First-principles data

Formula, Symmetry, Case, Functional, Result
SrAu2P, "I-4m2, no. 119", -, r2SCAN meta-GGA, computed band gap 0.0 eV
TaNbAu2 (010), "Cmm2, no. 35", 8.4 Å thin film, DFT (PBEsol), surface energy 2.0 J/m²